{"compound": "SSeSn", "space_group": "No. 12", "system": "two-dimensional structure, number of layers: 3", "method": "PBE+D3(BJ)", "ionisation energy [eV]": 6.15}
{"compound": "Tl2ZnCl4 (thallium tetrachlorozincate)", "space_group": "No. 4", "method": "PBE0", "theoretical band gap [eV]": 5.69}